HSE06+D3(BJ) run on zinc metastannate, nanosheet, two monolayers in the same orientation, oxygen above zinc (remark: doubtful) finished: ionization potential = 5.95 eV
rev-vdW-DF2 run on GaTeSiAs, nanosheet, bilayer, parallel stacking, Te over Te (remark: doubtful) finished: ionization potential = 5.33 eV
r²SCAN run on SnAt2, nanosheet finished: ionization potential = 5.55 eV
PBEsol+U+SOC run on NpO2F2, sheet, two layers, parallel, O over O finished: ionization potential = 9.34 eV
HSE12 run on PbAt2, nanosheet finished: ionization potential = 6.54 eV
LDA run on Sb2S2Te, sheet, two layers, parallel, S over Te finished: ionization potential = 6.04 eV
r2SCAN+D3(BJ) run on Te2As2S, nanosheet, two monolayers in the same orientation, tellurium above sulfur finished: ionization potential = 4.94 eV
r²SCAN run on silicon phosphide, nanosheet finished: ionization potential = 6.19 eV